First-principles data

Calculations on an O atom (neighbours Ga at 2.01 Å (which has 5 O), In at 2.16 Å (5 O), In at 2.24 Å (4 O), In at 2.34 Å (6 O); 2.62 Å from the defect) at an O vacancy (charge +2; the missing O was bonded to 2 In and 1 Ga; nearest metals In at 2.3 Å, In at 2.4 Å, Ga at 3.3 Å, In at 3.4 Å and In at 3.6 Å) in amorphous In-Ga oxide (In:Ga = 1:1) (1 eV broadening, energy scale calibrated to ZnO's measured peak) with r2SCAN with a full core hole (remark: not checked against measurements; a learned potential made the glass) yield an absolute height of the 1st of 2 peaks in the oxygen K-edge absorption spectrum of 1.29 Mb and an oxygen K-edge photoabsorption cross section at peak 2 of 2 of 0.63 Mb. Calculations on a single iron atom supported on bare m-HfO2(-111) with r2SCAN+rVV10 (remark: the adatom is metastable, as it's lower once it enters or rearranges the surface; functionals disagree on its spin) yield a shortest adatom–O bond length at the global-minimum site of 1.94 Å, an adsorption height at the most stable site, measured from the clean surface's topmost atom of 0.68 Å, a Bader charge at the preferred adsorption site of 0.35 e and an absolute Hirshfeld spin moment of the adatom at its most stable site of 3.72 Bohr magnetons. With r2SCAN molecular dynamics, we obtain for a struck B lattice atom in cubic boron nitride (BN) [F-43m, No. 216] ([1 1 0.17] knock-on in a 184-atom cell at 0 K, 4-fold coordinated by N, launched 28° from the vector to a bonded neighbour, initial line of flight passing 0.3 Å from the B atom 2.5 Å ahead) a maximum PKA displacement at a recoil energy of 42.8 eV of 3.43 Å, a maximum PKA displacement at a recoil energy of 46.9 eV of 3.50 Å and a maximum PKA displacement at a recoil energy of 51.4 eV of 3.56 Å. With RPBE + harmonic transition-state theory on rescaled r2SCAN geometries and vibrations, we obtain for interstitial chlorine diffusion in hexagonal Ta2AlC [P63/mmc, No. 194] (fastest diffusion direction, in the (001) plane, p(HCl) = p(H2) = 1 bar, assuming a dilute solution and no compound formation) (remark: not checked against measurements) a log₁₀ of the permeability Φ (atoms m⁻¹ s⁻¹) at 100 °C of -58.8, a log₁₀ of the permeability Φ (atoms m⁻¹ s⁻¹) at 400 °C of -24.9 and a log₁₀ of the permeability Φ (atoms m⁻¹ s⁻¹) at 800 °C of -9.1. With harmonic transition-state theory on optB88-vdW//rev-vdW-DF2, we obtain for the dissociation of adsorbed N2H4 into 2 adsorbed NH2 on Mo(321) at a Cp precoverage of 2.4 nm⁻² (surface cell area 1.67 nm²) (remark: the same calculation in rev-vdW-DF2 missed its lab check on clean surfaces' barriers; the layer has a lower arrangement that the search missed; any barrier to entering the layer is left out) a log10 of the reactive uptake coefficient at 300 °C, excluding site blocking by the layer of 0.0. Calculations on a surface In atom (bonded to 3 As, and to Cl of the adsorbate; 0.3 Å below the adsorbate-free surface's top heavy atom) beside the adsorbed product of the step HfCl4 → HfCl3* + Cl* on pristine InAs(110) (surface coverage 0.64 nm⁻²) with r2SCAN+rVV10 (remark: the product may have lower forms) yield a smallest bond length d(In–As) of 2.61 Å, a largest bond length d(In–As) of 2.77 Å and an In(surface)-Cl(adsorbate) bond distance of 2.39 Å. Calculations on Hf on In's site next to a vacancy of O in bixbyite In2O3 [Ia-3] (on the In site with 6 O neighbours at a mean 2.19 Å, net spin 1 μB at charge +2 and 0 μB at charge +1) with HSE06 hybrid DFT (remark: the pair isn't bound at some charges) yield a mass-weighted lattice relaxation ΔQ between the +2 and +1 charge states of 3.90 amu^½ Å and a maximum atomic displacement between charge states +2 and +1 of 0.23 Å. Calculations on the (Hf_Zr–N_O) defect complex in monoclinic zirconium dioxide [P21/c, No. 14] (charge 0, spin 1/2, on the O site with 3 Zr at a mean 2.09 Å, about C1 symmetry, nucleus: O with 3 Zr at 2.04 to 2.17 Å, 2.79 Å from the atom with the most spin) with HSE06 hybrid DFT (remark: this charge is never the stable one) yield a ¹⁷O A_iso of -11.4 MHz, a ¹⁷O dipolar hyperfine coupling T (A∥ = a_iso + 2T) of -5.62 MHz, a net unpaired spin inside the atomic Voronoi polyhedron of 0.033 electrons, a s contribution to the site's PAW-sphere spin magnetisation of 0.002 electrons and a net p-electron spin within the atom's projector augmented-wave sphere of 0.028 electrons. With DD-PBE0 + transition-state theory with r2SCAN prefactors, we obtain for hydrogen interstitial defect in a-Ga-Zn-O, Ga/Zn = 1/1 (162-atom model no. 4) (remark: a learned potential made the glass; the activation energy is too high, to judge by measurements) a log10 diffusion coefficient (cm²/s) of the defect with charge +1 at T = 100 °C of -16.9, a log10 diffusion coefficient (cm²/s) of the defect with charge +1 at T = 200 °C of -13.5, a log10 diffusion coefficient (cm²/s) of the defect with charge +1 at T = 300 °C of -11.4 and a log10 diffusion coefficient (cm²/s) of the defect with charge +1 at T = 400 °C of -10.0. Calculations on 4 layers of GaSe stacked AbbA BccB CbbC BaaB (anion sites in capitals) (sites labeled bottom to top, uppercase for anions and lowercase for cations) with r2SCAN+rVV10 (remark: not checked against measurements) yield an interlayer E_bind (per interface) of 15.02 meV/Å², a potential step ΔV (upper minus lower vacuum) of -34.8 mV and a vertical 2D polarization (up is positive) of -0.308 pC/m. With PBEsol on HSE06 geometries, we obtain for Tc on Ti's site in tetragonal SrTiO3 [I4/mcm] (charge +2, spin 1/2, about C1 symmetry, nucleus: O with 1 Ti at 1.96 Å, 1 Tc at 1.98 Å and 2 Sr at 2.73 to 2.75 Å, 1.98 Å from the atom with the most spin) (remark: some of the distortion may be the host's own) a ¹⁷O A_iso of 0.98 MHz, a ¹⁷O dipolar hyperfine coupling T (A∥ = a_iso + 2T) of -6.59 MHz, a ¹⁷O quadrupolar coupling constant C_Q of -2.35 MHz and a net unpaired spin inside the atomic Voronoi polyhedron of 0.049 electrons. With collision-limit rate theory on CCSD(T)//ωB97X-D3(BJ), we obtain for the protolytic elimination of HCl from Al(OH)2Cl + H2O to form Al(OH)3 in the gas phase (remark: the same calculation in ωB97M-V missed its lab check on rates; no saddle was found, and the real rate may be far lower) a log10 of an upper bound on the high-pressure-limit rate coefficient in cm³ molecule⁻¹ s⁻¹ at 100 °C of -12.9, a log10 of an upper bound on the high-pressure-limit rate coefficient in cm³ molecule⁻¹ s⁻¹ at 200 °C of -12.3, a log10 of an upper bound on the high-pressure-limit rate coefficient in cm³ molecule⁻¹ s⁻¹ at 300 °C of -11.8 and a log10 of an upper bound on the high-pressure-limit rate coefficient in cm³ molecule⁻¹ s⁻¹ at 400 °C of -11.5. With r2SCAN meta-GGA, we obtain for interstitial oxygen near the interface of SiO2 on Si3N4 (amorphous Si3N4 layer, 1.4 Å away from interface 2, bonded to 2 silicon atom(s) when the charge is +2 and 2 when it is -2) (remark: one site in one model; the glass itself may hold the carrier; its depth differs with its charge; the same calculation in HSE06 missed its lab check) a thermodynamic transition level ε(0/-2) relative to the valence band maximum of amorphous Si3N4 of 0.65 eV. With RPBE//rev-vdW-DF2, we obtain for CH2CHCH adsorbed on Al-terminated Ni2Al3(10-11) (remark: the same calculation in rev-vdW-DF2 missed its lab check) a ΔE_f [CH4(g)/H2(g) reference] of 2.99 eV. With PBEsol (partly with r2SCAN force constants) + T-matrix and Boltzmann transport, we obtain for Ni on Ga's site in wurtzite GaN [P63mc] (charge -1, 2 unpaired electrons, no free-carrier scattering, 1e20 defects/cm³, averaged over directions) (remark: the same calculation in r2SCAN missed its lab check on dopants that give free carriers; the defect's scattering is probably a little low; leaves out scattering by the defect's spin or reorientation; from a small supercell, whose images affect the defect strongly; sensitive to a small gap between the defect's levels) a lattice thermal conductivity at room temperature with defect scattering from force-constant changes only of 103 W/mK. Calculations on the (Mg_Al–Si_Al) defect complex in θ-aluminum oxide [C2/m, No. 12] (most stable geometry for each charge state) with DD-r2SCAN (remark: not checked against measurements) yield a ΔV_rel (q = +1, E_F = E_V) of 4.2 Å³ and a defect relaxation volume in charge state +1 at E_F = E_CBM of 11.5 Å³.